DFT results

[revTPSS] HfZrNi2 intermetallic [Amm2, #38] (remark: doubtful: it includes the strain energy of another functional's geometry): formation energy = -0.47 eV/atom
[hybrid DFT (HSE06)] MgHg2SeTe2 [P3m1, #156]: formation energy = -0.52 eV/atom
[RPA@r2SCAN] zinc scandium selenide (ZnScSe2) [P4/mmm, #123] (remark: doubtful: it includes the strain energy of another functional's geometry): formation energy = -1.19 eV/atom
[r2SCAN+SOC] BaTiN2 [I-42d]: formation energy = -1.47 eV/atom
[hybrid DFT (HSE06)] Bi2Sc2STe5 [R3m, #160] (remark: doubtful: it includes the strain energy of another functional's geometry): formation energy = -0.83 eV/atom
[DFT (PBEsol)] copper niobium antimonide (CuNb2Sb3) [P-4m2, #115]: formation energy = -0.23 eV/atom
[optB88-vdW] hafnium palladium copper silicide (HfPdCuSi2) [I-4m2, #119]: formation energy = -0.49 eV/atom
[DFT (LDA)] La6Sb2Se3S [C2, #5] (remark: doubtful: it includes the strain energy of another functional's geometry): formation energy = -1.78 eV/atom
[OFR2] hexagonal tantalum disilicide: formation energy = -0.44 eV/atom; vs measured: formation enthalpy -28 kcal/mol (C40)
[DFT (LDA)] cesium potassium palladium carbide (CsKPdC2) [P3m1, #156]: formation energy = 0.07 eV/atom
[AM05] KBrF2 [R-3m, #166]: formation energy = -1.78 eV/atom
[hybrid DFT (HSE06)] CuTaO3 [C2/m]: formation energy = -2.20 eV/atom
[AM05] zirconium titanium silicide (Zr3TiSi4) [Pm, #6] (remark: doubtful: it includes the strain energy of another functional's geometry): formation energy = -0.98 eV/atom
[PET-OMat-S (machine-learned potential)] ScLa intermetallic [P-6m2, #187]: formation energy = 0.12 eV/atom
[DFT (PBEsol)] Ag2TlBSe4 [I-4, #82]: formation energy = -0.10 eV/atom
[rVV10] calcium palladium zinc phosphide (Ca2PdZnP2) [P-6m2, #187]: formation energy = -0.87 eV/atom
[MACE-MPA-0 (machine-learned potential)] Mg6NbV2Pb3 intermetallic [C2/m, #12]: formation energy = 0.21 eV/atom
[vdW-DF-C09] Li4H2O2BrCl [Pm, #6]: formation energy = -1.76 eV/atom
[hybrid DFT (HSE06)] MgAgTe2 [Amm2] (remark: doubtful: it relaxed to a cell whose proportions differ from the given one's by over 8%): formation energy = -0.45 eV/atom
[r2SCAN+SOC] Sc4AsSb3 [Cmmm, #65]: formation energy = -1.23 eV/atom
[LAK] InAl3P3As [P3m1, #156]: formation energy = -0.61 eV/atom
[OFR2] strontium mercury magnesium phosphide (Sr3Hg2Mg2P4) [P-3m1, #164]: formation energy = -0.80 eV/atom
[DFT (LDA)] Cu2Sn2AsBiSb2 [C2, #5] (remark: doubtful: it relaxed to a cell whose proportions differ from the given one's by over 8%): formation energy = 0.12 eV/atom
[PET-MAD-S 1.6 (machine-learned potential)] MgAgI3 [R-3]: formation energy = -0.98 eV/atom